First-principles data

Calculations on CuIn2AsS2 (I-4m2) with Boltzmann equation in r2SCAN (remark: without scattering by electrons) yield a r2SCAN Boltzmann-transport lattice thermal conductivity anisotropy (highest/lowest direction) at room temperature of 1.37, a smallest principal value of the lattice thermal conductivity tensor at room temperature from the Boltzmann transport equation with r²SCAN of 4.95 W m-1 K-1 and a direction-averaged lattice contribution to the thermal conductivity at room temperature from Boltzmann transport theory at the r2SCAN level of 6.15 W m-1 K-1.

With r2SCAN+U, we obtain for triclinic Bi₄MnFe₃O₁₂ (P1) a total magnetic moment per atom of 0.05 μB per atom.

Calculations on the (11-2) facet of monoclinic SnAsN₃ (P2₁) with r2SCAN meta-GGA (remark: perhaps lowered by a distortion) yield an E_surf of 0.95 J/m^2.

Calculations on trigonal Pr₃Nd₂N₄ (P-3m1) with r2SCAN, for the best-conducting or the mean polarisation (remark: above a zero of ε1 at 1.41 eV that is too damped to count) yield a lowest plasmon excitation energy (polarization-averaged or polarized along the best-conducting direction) of 12.26 eV.

With r2SCAN meta-GGA, we obtain for tetragonal Ca₂Ru₅Ga₉ (I4/mmm) a λ⟨ω²⟩ (r2SCAN, with any SOC correction) of 88 meV² and a logarithmic average phonon frequency ω_log of 17.2 meV.

With r2SCAN+rVV10, we obtain for tetragonal In₂SnSe (I-42d) a mass density of 5.45 g cm⁻³, an energy relative to competing phases of 54 meV per atom and a cohesive energy per atom of 3.15 eV atom⁻¹.

Calculations on spinel ZnFe2O4 (Fd-3m) with HSE06 hybrid DFT yield a formation energy per atom of -1.70 eV atom⁻¹. Experiment gives ZnFe2O4 (Fd-3m) a formation enthalpy of -1188.1 kJ/mol (franklinite, 298.15 K).

With r2SCAN meta-GGA, we obtain for cubic CaHo₆Se₈ (Fm-3m) a formation energy per atom of -2.12 eV atom⁻¹.

Calculations on orthorhombic ScHfGe₄ (Amm2) with r2SCAN meta-GGA yield a mass density of 7.87 g cm⁻³, an energy relative to competing phases of -6 meV per atom, a cohesive energy per atom of 4.86 eV atom⁻¹ and a N(EF) of 0.26 per eV per atom.

With HSE06 hybrid DFT, we obtain for orthorhombic MgHg₂Se₃ (Imm2) a calculated energy gap of 0.97 eV.

With r2SCAN+U with independent particles and r2SCAN+U's gap, we obtain for ZnCo3Fe8O16 (P1) a polarization anisotropy of the absorption onset of 0.10 eV, an ion-clamped dielectric constant within the independent-particle approximation (IPA) of 5.60, an absorption coefficient at 589 nm of 1.67 per μm and a maximum theoretical power conversion efficiency (PCE) of a solar absorber layer 50 nm thick of 8.7 %.

With HSE06 hybrid DFT, we obtain for Y4C7 (P21/c) an atomic volume of 14.4 Å3/atom.